Simulation summary

isolated slab with 4 metal-atom layers built from bulk P21/c Hf0.5Zr0.5O2 in the (111) orientation, interleaved Hf and Zr atomic planes, adsorbate-free; r2SCAN+rVV10 (remark: not checked against measurements; the k-mesh can miss a band edge); mean ionization potential (IP) of the top and bottom surfaces 7.12 eV; E_vac − E_CBM averaged over both faces 2.77 eV; computed bandgap (counting any surface states) 4.35 eV
a free-standing (001) film of 6 cation layers cut from polar orthorhombic (Pca21) HfO2, polar axis c, with 1 × (O replaced by N on the positive face and H⁺ added on the negative face) per 26 Å² cell; one-shot HSE06 on r2SCAN+rVV10 orbitals and geometries (remark: this method missed its lab check; sensitive to the arrangement of H; the k-mesh can miss a band edge); ionization energy from the bulk VBM at the positive polar surface 8.19 eV; ionization energy from the bulk VBM at the negative polar surface 7.63 eV
a free-standing (111) film of 4 cation layers cut from cubic P-43m ZrO2, bare, held to its symmetry; one-shot HSE06 on r2SCAN+rVV10 orbitals and geometries (remark: this method missed its lab check; keeps its phase only while its symmetry is held; the k-mesh can miss a band edge); ionisation potential from the bulk valence band maximum at the higher-vacuum-level face 8.36 eV; bulk-referenced ionization potential on the side with the lower vacuum level 8.30 eV